| formula | space group | case | functional | result |
|---|---|---|---|---|
| Ge (germanium) | Fd-3m, No. 227 | PKA on the Ge sublattice, single 17.2 eV recoil event, 4 Ge nearest neighbours, 144-atom supercell at 0 K, initial velocity ~3° from [100] and 52° from the vector to one of those neighbours, aimed to miss the Ge atom 1.5 Å ahead by 1.9 Å | r²SCAN molecular dynamics | number of vacant Ge sites left 1; number of atoms left out of place (interstitial, shifted or on another element's site) 1; number of atoms that took a like atom's site 2; final distance of the struck atom from its site 5.5 Å |
| SiGe | F-43m, No. 216 | PKA on the Si sublattice, E_recoil = 10.9 eV, single run, T = 0 K, N = 144 atoms, CN = 4 (Ge), PKA direction [0.34 0.92 -1], 49° off the PKA→Ge bond vector, impact parameter b = 1.0 Å to Si 3.8 Å ahead | r²SCAN molecular dynamics | number of vacant Ge sites left 0.00; number of vacant Si sites left 1; number of atoms left out of place (interstitial, shifted or on another element's site) 1; number of atoms that took a like atom's site 0.00; final distance of the struck atom from its site 4.7 Å |